First-principles data

Within DFT-HSE06, the (110) surface of Rb2PuO2Cl4 (space group C2/m) (ending in Cl over Rb, from the bulk band edges) is found to have an E_vac − E_CBM of 4.48 eV.

Within DFT-HSE06, a fluorite-type CoF2(331) slab (a half layer of F termination above a half layer of Co, a half layer of F and F, from the bulk band edges) is found to have an E_vac − E_CBM of 2.11 eV.